Calculated properties

Crystal  Functional  Result
OV⁰ in 3C-SiC with back Ge  Ours   (r2SCAN)  E_ZPL 1.435 eV; Huang–Rhys vibronic coupling parameter S 2.01; radiative lifetime 21.1 ns
NV⁻ in 3C-SiC with side C+C+C at (−2, −2, +1)% strain  VASP (PBE, k-mesh)  E_ZPL 0.8610 eV; Huang–Rhys vibronic coupling parameter S 0.601
negatively charged NV defect in diamond subjected to a strain ε = (+2%, +2%, +2%)  VASP (PBE, k-mesh)  E_ZPL 1.561 eV; Huang–Rhys vibronic coupling parameter S 2.05; Stark dipole moment along z 2.19 D